DFT results

When MgPdF6 (space group P-31c, #163) is calculated with r²SCAN, the calculated least direct gap is 2.32 eV.

When Sr3Ga3NbSi2O14 (space group P321, #150) is calculated with HSE06, the calculated least direct gap is 5.43 eV and the calculated band gap with spin-orbit coupling is 5.35 eV.

When Nb2PdSe2S4 (space group C2/m, #12) is calculated with HSE06, the calculated least direct gap is 0.41 eV, the calculated band gap with spin-orbit coupling is 0.11 eV and the calculated least direct gap with spin-orbit coupling is 0.41 eV.

We ran HSE06 on C4H9N9O5 (space group P-1, #2) and found that its calculated least direct gap is 2.66 eV and its calculated band gap with spin-orbit coupling is 2.66 eV.

When Li4YSbO6 (space group C2, #5) is calculated with r²SCAN, the calculated least direct gap is 4.27 eV and the calculated band gap with spin-orbit coupling is 4.17 eV.

We ran HSE06 on SrCuF4 (space group I41/a) and found that its calculated least direct gap is 5.36 eV.

When CuVP2S6 (space group P1, #1) is calculated with r2SCAN+rVV10, the calculated least direct gap is 0.70 eV.

We ran r2SCAN+U on Li4Cr3Ti3Sn2O16 (space group Cm, #8) and found that its calculated least direct gap is 0.95 eV and its calculated band gap with spin-orbit coupling is 0.86 eV.

We ran HSE06 on ScTaRh2Bi2 (space group Pmn21) and found that its calculated least direct gap is 1.16 eV, its calculated band gap with spin-orbit coupling is 0.97 eV and its calculated least direct gap with spin-orbit coupling is 1.13 eV.

We ran HSE06 on RuGa2 (space group Fddd) and found that its calculated least direct gap is 1.50 eV and its calculated band gap with spin-orbit coupling is 0.57 eV. Experiment gives it a band gap of 0.42 eV (thermal gap).

We ran HSE06 on C12H12ClNO2S3 (space group P-1, #2) and found that its calculated least direct gap is 2.71 eV and its calculated band gap with spin-orbit coupling is 2.48 eV.

When RbLiZrS3 (space group P21/m, #11) is calculated with HSE06, the calculated least direct gap is 2.45 eV and the calculated band gap with spin-orbit coupling is 2.42 eV.

When ZnMnO(PO4) (space group C2/c, #15) is calculated with HSE06, the calculated least direct gap is 2.77 eV.

When Sc(NH3)2Br3 (space group P-1) is calculated with HSE06, the calculated least direct gap is 4.60 eV and the calculated band gap with spin-orbit coupling is 4.55 eV.

We ran r2SCAN+rVV10 on C13H15BrO3 (space group P21, #4) and found that its calculated least direct gap is 3.56 eV.

We ran HSE06 on K2S (space group P63/mmc, #194) and found that its calculated least direct gap is 3.24 eV and its calculated band gap with spin-orbit coupling is 3.24 eV.

When V3(P2S6)2 (space group C2, #5) is calculated with HSE06, the calculated least direct gap is 0.94 eV.

When CsK2TaPo4 (space group I-42m, #121) is calculated with HSE06, the calculated least direct gap is 1.56 eV, the calculated band gap with spin-orbit coupling is 1.12 eV and the calculated least direct gap with spin-orbit coupling is 1.12 eV.

When RaPbI4 (space group C2/m) is calculated with HSE06, the calculated least direct gap is 3.52 eV, the calculated band gap with spin-orbit coupling is 2.72 eV and the calculated least direct gap with spin-orbit coupling is 2.91 eV.

We ran HSE06 on K3V3O8 (space group P-3m1, #164) and found that its calculated least direct gap is 2.84 eV.

We ran HSE06 on TlCeBr4 (space group C2/c, #15) and found that its calculated least direct gap is 4.27 eV.

We ran HSE06 on Na2MgHf2S6 (space group C2/m, #12) and found that its calculated least direct gap is 3.06 eV, its calculated band gap with spin-orbit coupling is 2.59 eV and its calculated least direct gap with spin-orbit coupling is 3.05 eV.

When C16H15N3O5 (space group P-1) is calculated with HSE06, the calculated least direct gap is 2.68 eV and the calculated band gap with spin-orbit coupling is 2.61 eV.

We ran HSE06 on CeGdH2Br4 (space group P-6m2, #187) and found that its calculated least direct gap is 3.87 eV.